Computed values

When VGaF3 (Pm-3m) (+2% biaxial strain in the (001) plane) is calculated with HSE06, the theoretical band gap is 1.81 eV.
We ran LDA on Mn2Ga3 (P-3m1) (-3.6% biaxial strain in the (0001) plane) and found that its volume is 13.1 Å³/atom.
We ran GW (G₀W₀@HSE06) on Sb₄S₃Se₂Te (P3m1) and found that its theoretical band gap is 0.77 eV.
When MnP-type ZrTe (at 2 GPa) is calculated with MS-PBEl, the density of states within about 0.2 eV of the Fermi level is 0.392 states/eV per atom.
In the lab, unstrained Cu2ZnSiTe4 (tetragonal, I-42m) shows a band gap of 1.47 eV. When stannite-type Cu₂ZnSiTe₄ (-1.5% biaxial strain in the (110) plane) is calculated with PBEsol (remark: doubtful: the gap is so narrow that the bands may be crossed or inverted), the theoretical smallest direct gap is 0.197 eV.
When CdZnSe₂ (P3m1) (-1.2% biaxial strain in the (0001) plane) is calculated with PET-OMat-S+D3(BJ) (machine-learned potential), the energy relative to the unstrained cell is 2.224 meV/atom and the mean in-plane stress, positive in tension is -1.200 GPa.
When Sr₄AuZn₃ (Pmm2) is calculated with PET-MAD-S 1.6 (machine-learned potential), the lowest optical phonon at the zone centre (negative if imaginary) is 46.06 cm⁻¹.
We ran SevenNet-0+D3(BJ) (machine-learned potential) on CHP₅O₃ (Cc) (remark: doubtful: it relaxed to a cell whose proportions differ from the given one's by over 8%; without LO-TO splitting) and found that its highest zone-center phonon is 2365 cm-1.
When ScInAl₂N₄ (Cmmm) (at 1.5 GPa) is calculated with HSE06, the longest distance from Al to its first shell of neighbours is 2.174 Å and the change in volume is -0.642 %.
When Ag₂Cu₂AlInGa₂Se₄Te₄ (C2) (+1% biaxial strain in the (100) plane) is calculated with PBEsol, the volume is 26.5 Å³/atom.
We ran PBEsol on HgZn₄S₂Se₃ (R3m) (-2.4% biaxial strain in the (10-10) plane) and found that its volume is 21.8 Å³/atom.
When PbSnTeSe (Pmm2) (-0.5% uniaxial strain along [100]) is calculated with r2SCAN, the volume is 31.7 Å³/atom.